DFT results

| compound | symmetry | case | method | remark | result |
|---|---|---|---|---|---|
| Ga3Al3P5As | Pmm2 | -0.5% uniaxial strain along [100] | HSE06@PBE | - | calculated electronic band gap 2.08 eV |
| AgSbSeTe | P3m1, trigonal | ε_biax = -1% in the (0001) plane | MACE-MPA-0 (machine-learned potential) | - | mean atomic volume 26.8 Å^3/atom |
| Na3NbO8 | I-42m, tetragonal | - | MACE-MPA-0 (machine-learned potential) | - | mean atomic volume 13.5 Å^3/atom |
| ZnIn2O4 | Pnma, orthorhombic | -2.4% strain applied along the [100] axis | DFT-PBEsol | - | lattice constant a 10.17 Å; unit-cell edge length b 3.313 Å; c-axis length 10.67 Å; calculated density 6.629 g/cm^3; average nearest-neighbor distance ⟨dNN⟩ 1.993 Å; smallest first-neighbour distance of oxygen 1.836 Å |
| Li2MnNiO3 | P212121, orthorhombic | - | PBE+U | - | mean atomic volume 10.8 Å^3/atom |
| In2NAs | R3m, rhombohedral | +2% strain applied along the [0001] axis | MACE-MPA-0 (machine-learned potential) | - | strain energy per atom 2.810 meV atom⁻¹; uniaxial tensile stress (negative in compression) 2.035 GPa |
| Co2NI | P3m1, trigonal | - | DFT-PBE | doubtful | density of states N(E) averaged over approximately EF ± 0.2 eV 1.029 states/eV per atom; average Fermi velocity 1.815 10⁵ m/s; spin polarisation near the Fermi level -2.93 %; largest local magnetic moment (spin contribution) 1.286 μ_B |
| Rb3Na2Br5 | I4/mmm, tetragonal | ε_biax = +4.5% in the (001) plane | RPBE | - | me* 0.43 m₀ |